W2Ta14CsSi16N40 [Amm2] was studied in r²SCAN, where its average surface energy of the equilibrium crystal shape equals 0.29 J/m², its percentage of total facet area from the dominant form in the equilibrium morphology equals 92 %, its Wulff shape flatness equals 19.01 and its equilibrium morphology sphericity equals 0.29.